Q: What does GGA-PBEsol give for a neutral B vacancy in wurtzite BAs (cell size N_atoms = 36)?
A: The computed widest DOS gap near the Fermi level E_F is 0.576 eV and the computed HOMO-LUMO gap is 0.000 eV.
As measured, undoped BAs (F-43m) has a band gap of 1.8 eV (approximate value).

Q: What does r²SCAN give for Ca3La3Pb2 [R-3m]?
A: The C33 is 66.61 GPa, the C44 is 21.29 GPa, the Hill-averaged Poisson ratio is 0.219, the polycrystalline longitudinal elastic wave velocity v_l is 3.315 km s⁻¹, the S-wave velocity of the polycrystalline material is 1.989 km s⁻¹ and the Θ_D (elastic) is 204.4 K.

Q: What does PBE+D3(BJ) give for a neutral Sn vacancy in TaSnSe4 [P2/m] (24-atom cell)?
A: The average outward displacement of the defect's nearest neighbors is -0.077 Å and the maximum change in position of a host atom is 0.215 Å.

Q: What does PBEsol+D3(BJ) give for InBPAs(112̄0) [P3m1] (d_slab = 5.6 Å) (remark: doubtful)?
A: The N(E) within ~0.2 eV of E_F is 0.165 states/eV per atom.